## Zr3WRu2Si3 (Amm2), (010) surface, 17.7 Å film
PET-MAD-S 1.6 (machine-learned potential) results
surface energy: 2.56 J/m²

## SrCaCu2Sb2 (P-3m1), (11-20) surface, 4.5 Å film
PBE results
mean distance to the nearest neighbour: 2.689 Å
distance between the film's outermost nuclei: 2.558 Å
shortest distance between two atoms: 2.547 Å